r²SCAN run on Pt₆Ni₅P [Immm] finished: density of states N(E) averaged over approximately E_F ± 0.4 eV = 0.948 states/eV per atom, spin polarisation near the Fermi level = -61.78 %, largest local magnetic moment (spin contribution) = 0.937 Bohr magnetons
r2SCAN+rVV10 run on Ti₃Mn₈Ga [P3m1] finished: density of states N(E) averaged over approximately E_F ± 0.4 eV = 1.036 states/eV per atom
r²SCAN run on IrNi₈ [I4/mmm], neutral interstitial H (Hᵢ), 27-atom cell finished: density of states N(E) averaged over approximately E_F ± 0.4 eV = 1.097 states/eV per atom, spin polarisation near the Fermi level = -67.20 %, net spin magnetization integrated over the cell = 21.04 Bohr magnetons, largest local magnetic moment (spin contribution) = 0.900 Bohr magnetons
r²SCAN run on WC-type NbN [P-6m2], Ag substituting for Nb, 1 in 27 (remark: doubtful: the average over energy may be far from the value at the Fermi level itself, and can even change the other way) finished: density of states N(E) averaged over approximately E_F ± 0.4 eV = 0.134 states/eV per atom
MS-B86bl run on Y3Pd2 [P4/mbm] finished: density of states N(E) averaged over approximately E_F ± 0.4 eV = 0.967 states/eV per atom
HSE06+D3(BJ) run on Hf4TaSe10 [P-3m1], neutral F interstitial, 45-atom cell finished: density of states N(E) averaged over approximately E_F ± 0.4 eV = 0.177 states/eV per atom
optB88-vdW run on TaMoCuAl8 [Cm], neutral Cu-on-Al antisite (next to 7 Al, 3 Cu and 2 Mo), 33-atom cell (remark: doubtful: the average over energy may be far from the value at the Fermi level itself, and can even change the other way) finished: density of states N(E) averaged over approximately E_F ± 0.4 eV = 0.271 states/eV per atom
HISS run on MnPd₁₄Ga [P4/mmm] finished: density of states N(E) averaged over approximately E_F ± 0.4 eV = 0.346 states/eV per atom, spin polarisation near the Fermi level = -38.57 %, largest local magnetic moment (spin contribution) = 4.502 Bohr magnetons
LDA run on Mg₁₄CuAl [P6̄m2] finished: density of states N(E) averaged over approximately E_F ± 0.4 eV = 0.347 states/eV per atom
r²SCAN run on CaCo6Sb4 [P-6m2], neutral Co vacancy (10-fold site), 33-atom cell finished: density of states N(E) averaged over approximately E_F ± 0.4 eV = 0.579 states/eV per atom, spin polarisation near the Fermi level = -25.89 %, net spin magnetization integrated over the cell = 17.75 Bohr magnetons, largest local magnetic moment (spin contribution) = 1.383 Bohr magnetons
r2SCAN+rVV10 run on Zr₈Ga₄CN₃ [P3̄m1], neutral missing N atom (VN) (site 1 of 2), 48-atom cell finished: density of states N(E) averaged over approximately E_F ± 0.4 eV = 0.392 states/eV per atom
HSE06+D3(BJ) run on Ta₂PdSe₆ [C2/m], P dopant on a Se site (PSe) (site 2 of 3), 1 in 18 finished: density of states N(E) averaged over approximately E_F ± 0.4 eV = 0.150 states/eV per atom
r²SCAN run on Y₅Si₃ [P6₃/mcm], Na dopant on a Si site (NaSi), 8.33% Na finished: density of states N(E) averaged over approximately E_F ± 0.4 eV = 0.662 states/eV per atom
HSE run on Bi2Te3-type indium(III) telluride, Sc dopant on an In site (ScIn), 1 in 14 finished: density of states N(E) averaged over approximately E_F ± 0.4 eV = 0.215 states/eV per atom
GGA-PBEsol run on Ir₂AgPt₃Ni₂Al₈ [Amm2] finished: density of states N(E) averaged over approximately E_F ± 0.4 eV = 0.338 states/eV per atom, alloy formation enthalpy from the I4mm parent compounds IrPt₂NiAl₄ and IrAg₂NiAl₄ = 13.67 meV/atom
GGA-PBEsol run on ScAsTe [P4/nmm], Si dopant on an As site (SiAs), 1 in 8 finished: density of states N(E) averaged over approximately E_F ± 0.4 eV = 0.327 states/eV per atom
GGA-PBEsol run on HgFeC₄N₄S₄ [I4̄], B dopant on a C site (BC), 25% B finished: density of states N(E) averaged over approximately E_F ± 0.4 eV = 0.080 states/eV per atom, spin polarisation near the Fermi level = 5.82 %, net spin magnetization integrated over the cell = 5 Bohr magnetons, largest local magnetic moment (spin contribution) = 3.359 Bohr magnetons
GGA-PBEsol run on YTaN₂ [Pnma] finished: density of states N(E) averaged over approximately E_F ± 0.4 eV = 0.245 states/eV per atom
AM05 run on Ga₂AlNAs₂ [P3m1], C dopant on a N site (CN) (next to 1 Al), 25% C finished: density of states N(E) averaged over approximately E_F ± 0.4 eV = 0.174 states/eV per atom
r2SCAN+SOC run on MgPt₉Al₂ [P4/mmm], neutral missing Al atom (VAl), 48-atom cell finished: density of states N(E) averaged over approximately E_F ± 0.4 eV = 0.681 states/eV per atom
HSEsol run on Ta₂Nb₄CN₅ [P6̄m2], O dopant on a N site (ON) (site 1 of 3), 1 in 20 finished: density of states N(E) averaged over approximately E_F ± 0.4 eV = 0.174 states/eV per atom
r²SCAN run on BaAg2 [Cmmm] (remark: doubtful) finished: density of states N(E) averaged over approximately E_F ± 0.4 eV = 0.390 states/eV per atom
HISS+SOC run on Ta₂Mo₉ [P1̄] finished: density of states N(E) averaged over approximately E_F ± 0.4 eV = 0.343 states/eV per atom
HSE run on Mo₇Cr [R3̄m] finished: density of states N(E) averaged over approximately E_F ± 0.4 eV = 0.479 states/eV per atom